First-principles data

LDA predicts that an ultrathin sheet of ordered GeSe$_{0.25}$S$_{0.75}$ has an electron affinity (EA) of 3.50 eV.
SCAN gives a vanadium atom occupying a Mo lattice site in a sheet of MoSe$_2$ (14.3% V doping) an electron affinity (EA) of 5.37 eV.
PBEsol predicts that an ultrathin sheet of Sn$_3$S$_2$O$_4$ has a VBM depth below vacuum of 7.50 eV.
LDA gives the (100) facet of petříčekite (CuSe$_2$) (thickness t = 7.5 Å) a surface energy per unit area of 0.70 J/m2.
LDA (VWN) predicts that rock-salt TiC (space group Fm-3m) has a N(E) within ~0.2 eV of E$_F$ of 0.155 states/eV per atom and a ⟨v$_F$⟩ of 5.506 10⁵ m/s.
HSE06@PBE gives Si$_2$GeN$_4$ (space group No. 74) a computed band gap of 3.15 eV.
r²SCAN predicts that the (001) facet of rock-salt MgS (thickness t = 7.8 Å) has a surface energy per unit area of 0.51 J/m2.
PBE predicts that the (100) surface of ZnSiO3 (space group C2/m) (5.9 Å film) has a VBM depth below vacuum of 7.08 eV.
PBE+D2 gives NiRu (space group No. 12) (remark: doubtful: it includes the strain energy of another functional's geometry) a formation enthalpy of 0.10 eV atom⁻¹.
PBE predicts that Ta substituting for Nb in a sheet of NbReS4 (16.7% Ta) has a computed maximum gap around the Fermi energy of 1.415 eV and a computed highest occupied to lowest unoccupied eigenvalue gap of 1.415 eV.
PBEsol gives In3GaP3As (space group Pmm2) a lattice constant a of 4.106 Å, a unit cell dimension b of 8.243 Å and a cell length c of 5.814 Å.
PBEsol gives Na8CdSb3 (space group P-6) (far pair) (remark: doubtful) a pair interaction energy (negative = attractive) of 0.102 eV.